Calculated properties

crystal & space group & theory & result \\
\hline
CaZnAsH & P3m1 & r2SCAN & largest coupling k² of a plate's longitudinal thickness vibration 8.5 %; largest longitudinal piezoelectric strain coefficient d 16.1 pC/N; largest longitudinal piezoelectric stress coefficient 1.09 C/m²; largest transverse coefficient e31,f of a clamped film 0.76 C/m²; largest longitudinal piezoelectric voltage coefficient g 84.5 mV m/N; largest harvesting figure e31,f²/ε 3.6 GPa \\
SrCdAsH & P3m1 & r2SCAN & largest coupling k² of a plate's longitudinal thickness vibration 19.0 %; largest longitudinal piezoelectric strain coefficient d 34.8 pC/N; largest longitudinal piezoelectric stress coefficient 1.34 C/m²; largest transverse coefficient e31,f of a clamped film 0.77 C/m²; largest longitudinal piezoelectric voltage coefficient g 162.0 mV m/N; largest harvesting figure e31,f²/ε 3.6 GPa \\
CuGaI$_4$ & I$\bar{4}$ & r2SCAN+rVV10 & largest coupling k² of a plate's longitudinal thickness vibration 0.1 %; largest longitudinal piezoelectric strain coefficient d 2.0 pC/N; largest longitudinal piezoelectric stress coefficient e 0.05 C/m²; largest longitudinal piezoelectric voltage coefficient 36.0 mV m/N; hydrostatic piezoelectric coefficient 0.0 pC/N; largest piezoelectric shear coefficient of any cut 7.0 pC/N \\
Ca2MgGaN3 & Cm & r2SCAN & largest coupling k² of a plate's longitudinal thickness vibration 4.7 %; largest longitudinal piezoelectric strain coefficient d 8.9 pC/N; largest longitudinal piezoelectric stress coefficient 1.31 C/m²; largest longitudinal piezoelectric voltage coefficient g 42.4 mV m/N; hydrostatic piezoelectric coefficient 11.4 pC/N; largest piezoelectric shear coefficient of any cut 21.6 pC/N \\
Na$_3$AlF$_6$ & R3 & r2SCAN & largest coupling k² of a plate's longitudinal thickness vibration 17.8 %; largest longitudinal piezoelectric strain coefficient d 25.4 pC/N; largest longitudinal piezoelectric stress coefficient e 0.97 C/m²; largest longitudinal piezoelectric voltage coefficient g 260.1 mV m/N; hydrostatic piezoelectric coefficient 10.8 pC/N; largest piezoelectric shear coefficient 25.1 pC/N \\
S$_2$I$_2$ & C2 & r2SCAN & largest coupling k² of a plate's longitudinal thickness vibration 45.3 %; largest longitudinal piezoelectric strain coefficient d 89.3 pC/N; largest longitudinal piezoelectric stress coefficient 0.99 C/m²; largest longitudinal piezoelectric voltage coefficient g 520.4 mV m/N; hydrostatic piezoelectric coefficient 115.4 pC/N; largest piezoelectric shear coefficient of any cut 162.2 pC/N \\